Al6PAs5 in C222, orthorhombic, Sn_As defect (site 1 of 3), 1/10 substitution | HSE06 (remark: doubtful) | calculated widest gap near the Fermi level 0.775 eV | net spin moment of the cell 0.999 μB
Ti3B4 in C2/m, monoclinic, C_B defect (3-fold site), 1/20 substitution | r2SCAN | density of states within about 0.4 eV of the Fermi level 0.343 states/eV per atom
TaVB3 in Cmcm, orthorhombic, (001) surface plane, d_slab = 7.6 Å | r2SCAN | calculated band gap 0.00 eV
ZrNi2Cu in I4/mmm, tetragonal | LDA | calculated band gap 0.00 eV